With r2SCAN, we obtain for the (103) surface of Li15Mn4O(PO4)3P4 (P-42m) (remark: perhaps lowered by a distortion) a surface energy of 0.75 J/m2.
Calculations on divanadium pentoxide (#14) with r2SCAN+rVV10 yield a net moment of 0.00 μB/atom.